Calculated properties

- SrAl2Zn2Ga2 (space group #166): PET-OMat-S (machine-learned potential) volume per atom 20.6 Å³/atom